Calculated properties

[hybrid DFT (HSE06)] 3C-SiC (F-43m), interstitial Co (remark: a lower state may be missing; a charge may not be stable; this method missed its lab check): max. stable charge state q = 2 e